First-principles data

cubic thallium hexachloroplatinate (space group Fm-3m, no. 225)
functional: HSE06
n-type Fermi surface complexity factor N$_v$*K* from HSE06: 2.8
HSE06 electron effective mass along the lightest direction: 0.634 m0
largest principal electron effective mass (HSE06): 0.63 m0
minimum vertical separation between the two lowest conduction bands near the CBM (HSE06): 1 eV
assured HSE06 conduction-band complexity factor: 2.8
assured conduction-band density of states effective mass at the HSE06 level: 1.27 m0

defect chalcopyrite ZnGa$_2$S$_4$
functional: HSE06
n-type Fermi surface complexity factor N$_v$*K* from HSE06: 1
HSE06 electron effective mass along the lightest direction: 0.24 m0
largest principal electron effective mass (HSE06): 0.29 m0
minimum vertical separation between the two lowest conduction bands near the CBM (HSE06): 0.69 eV
assured HSE06 conduction-band complexity factor: 1
assured conduction-band density of states effective mass at the HSE06 level: 0.25 m0